DFT results

SnPbGe2P2As2 [Cm] (SL with (m, n) = (2, 2)) was studied in GGA-PBEsol, where its atomic volume equals 21.3 Å3/atom. Mg2Cu4SnSi [P-3m1] (2 + 2 superlattice) was studied in MACE-MPA-0 (machine-learned potential), where its atomic volume equals 15.6 Å3/atom. Fe4CoCuNi2 [P4/mmm] (SL with (m, n) = (2, 2)) was studied in EAM (force field), where its atomic volume equals 11.5 Å3/atom. Within PET-OMat-S (machine-learned potential), Co2Sb2PS [Pm] is found to have an atomic volume of 17.0 Å3/atom.